Calculated properties

Formula, System, Method, Remark, Segregation energy from its most stable site in bulk Rh (negative if bound) (mean per solute atom) [eV]
O at the asymmetric 52.2° grain boundary (3 -4 0)/(2 -11 10) (Σ75) in fcc Rh, "lowest arrangement found, 1.85 solute atoms per nm²", RPBE, not checked against measurements; the solute changed the boundary's structure, -1.74